Simulation summary

- cubic Cd3ZnSe4 (P-43m): HSE06 hybrid DFT net moment 0.00 μB per atom
- orthorhombic Hf8RuTe6 (Pmmn): r2SCAN meta-GGA net moment 0.00 μB per atom
- hexagonal LuZnSn (P6_3/mmc): r2SCAN meta-GGA net moment 0.00 μB per atom
- hexagonal HfMn6Ge6 (P6/mmm): r2SCAN meta-GGA net moment 0.00 μB per atom
- MgZnSnO4 (Imma): r2SCAN meta-GGA net moment 0.00 μB per atom
- cubic Sc12Ni6Si (Im-3): r2SCAN meta-GGA net moment 0.00 μB per atom
- rhombohedral Mg3Ge9B36C (R3m): HSEsol net moment 0.00 μB per atom
- Sc4NiPt2 (I4/mmm): r2SCAN meta-GGA (remark: the magnetic order is undecided) net moment 0.00 μB per atom
- orthorhombic Y2GaTe (Cmcm): r2SCAN meta-GGA net moment 0.05 μB per atom
- Sn5Te6 (C2/m): HSE06 hybrid DFT net moment 0.00 μB per atom
- tetragonal MgHgTe2 (I-42d): r2SCANh net moment 0.00 μB per atom
- cubic TiMo7 (Im-3m): r2SCAN meta-GGA net moment 0.00 μB per atom